Computed values

Q: What does r2SCAN+U+rVV10 give for sarcopside-type Ni3(PO4)2 [P21/c]?
A: The magnetisation is 0.00 T and the lead of parallel spins over the best other order is -7 meV per magnetic atom.

Task: estimate the r2SCAN+U result for Sr2MnZrO6 [Fm-3m].
Answer: magnetisation 0.00 T

Experiment gives YFeCo3B (P6/mmm) a saturation moment per atom of 0.717 μB.
Task: estimate the r2SCAN result for YFeCo3B [P6/mmm].
Answer: magnetisation 0.00 T, size of the spin polarisation at Fermi level 0.00 % and lead of parallel spins over the best other order -8 meV per magnetic atom